Simulation summary

KO2Sc (10-14) [R-3m], top layer O, then KSc, from the bulk band edges
functional: r2SCAN meta-GGA
electron affinity: 0.10 eV